{"formula": "GeSi5", "sg": "R32", "case": "(10-11) surface, 11.1 Å film, hydrogen-capped", "xc": "HSE06 hybrid DFT", "ionization potential [eV]": 5.0}